First-principles data

| compound | symmetry | theory | result |
|---|---|---|---|
| Ba₂ZnCl₆ | #14 | r2SCAN+U, scaled to measurement | r²SCAN+U emission energy Eem of Mn²⁺ 1.74 eV |
| BAs, doped with 10^18 cm⁻³ Be, grown at 900 °C with anion share 0.7 | - | r2SCAN | log10 of the hole concentration in cm⁻³ 17.86; acceptor level EA 0.0464 eV; supersaturation (μ − μ_sat) -0.633 eV |